Computed values

Within DFT-r2SCAN, Mo5RhAl2 (space group P-4m2) is found to have a near-Fermi-level density of states (DOS, window half-width ≈ 0.4 eV) of 0.652 states/eV per atom.

Within DFT-r2SCAN, a two-dimensional (2D) nanosheet of Pd2Te2SeS (space group P3m1) (3 ML) is found to have a near-Fermi-level density of states (DOS, window half-width ≈ 0.2 eV) of 0.374 states/eV per atom.

In3Ga2As4Sb (space group Cm) was studied in DFT-r2SCAN, where its formation energy per atom equals -0.36 eV/atom.

Within DFT-HSE06, the (100) face of Na2Tl3Br5 (space group C2/m) (film 12.7 angstroms in thickness) is found to have an E_vac − E_CBM of 2.64 eV.

Within BEEF-vdW, the (110) surface of Ta2AuAl (space group P4/mmm) (4.0 Å film) is found to have a surface energy γ of 1.96 J/m^2.

Within r2SCAN+rVV10, CaMgP2Se6 (space group R3) is found to have a reciprocal of the direction-averaged inverse hole effective mass of 1.178 m_e.

Ta3VMn2Os2 (space group I4mm) was studied in DFT-PBEsol, where its computed band gap equals 0.00 eV.

Within DFT (LDA), the (100) face of FeIr2Rh (space group I4/mmm) (film 3.8 angstroms in thickness) is found to have a computed band gap of 0.00 eV.

Within DFT-PBEsol, an As atom occupying a S lattice site (As_S) (site 3 of 3) in TiSnS2Se2 (space group Cm) (substitution level 1/12) is found to have a substitution energy of 1.34 eV.

breyite (CaSiO3) (space group P-1) was studied in DFT-PBEsol, where its formation energy per atom equals -3.11 eV/atom. Experimentally, it has a formation enthalpy of -390.9 kcal/mol, or -3.39 eV/atom (β-wollastonite).

Within SG4, a neutral Te-on-Cd antisite defect (Te_Cd) (site 4 of 8) in Cd8S6SeTe (space group R3m) (periodic cell with 48 atoms) is found to have a computed electronic gap between occupied and empty levels of 0.016 eV.

A neutral Te-on-In antisite defect (Te_In) (site 2 of 2) in In3Ga2Te5 (space group C2/m) (periodic cell with 30 atoms) was studied in DFT-r2SCAN, where its average nearest-neighbor outward relaxation at the defect site equals 0.096 angstrom and its maximum atomic displacement in the host lattice equals 0.148 angstrom.

Within DFT-PBEsol, Cs3RbPb4Br12 (space group Im-3m) is found to have a cell volume per atom of 40.4 Å³ per atom.

A neutral H interstitial in Zr2TiSe6 (space group P-3m1) (36-atom cell) was studied in rVV10, where its near-Fermi-level density of states (DOS, window half-width ≈ 0.4 eV) equals 0.318 states/eV per atom.

ZrRu3C (space group Pm-3m) was studied in DFT (LDA), where its near-Fermi-level density of states (DOS, window half-width ≈ 0.4 eV) equals 0.346 states/eV per atom.

Within r2SCAN-L, TiV5Pd2 (space group P-4m2) is found to have a near-Fermi-level density of states (DOS, window half-width ≈ 0.4 eV) of 1.209 states/eV per atom.

Ti2Nb2CN3 (space group P4mm) was studied in DFT-r2SCAN, where its a-axis lattice constant equals 3.084 angstrom and its cell parameter along the c axis equals 8.661 angstrom.

The (11-20) face of BaSrPd2P2 (space group P-3m1) (film 4.1 angstroms in thickness) was studied in DFT-HSE06, where its near-Fermi-level density of states (DOS, window half-width ≈ 0.2 eV) equals 0.339 states/eV per atom.

The (11-20) face of CdAlSbSe (space group R3m) (film 15.2 angstroms in thickness) was studied in DFT-HSE06, where its E_vac − E_CBM equals 3.83 eV.

FeCo2Pt (space group P4/mmm) was studied in DFT-PBEsol, where its a-axis lattice constant equals 3.631 angstrom and its cell parameter along the c axis equals 3.625 angstrom.

A Ca atom occupying a Ba lattice site (Ca_Ba) in BaMnAl3 (space group Pm-3m) (substitution level 1/8) was studied in DFT-PBEsol, where its substitution energy equals 0.13 eV.

Within DFT (LDA), the neutral Al vacancy (V_Al) (next to 4 As) in GaAlAsSb (space group P-4m2) (32-atom cell, chemical potentials of the pure elements) (remark: doubtful: it includes the strain energy of another functional's geometry) is found to have a formation enthalpy of 3.62 eV.

YCu4Al2 (space group I4/mmm) was studied in PET-OMat-S (machine-learned potential), where its cell volume per atom equals 15.0 Å³ per atom.

The (001) face of VMo4 (space group C2/m) (film 10.7 angstroms in thickness) was studied in DFT-PBEsol, where its surface energy γ equals 3.47 J/m^2.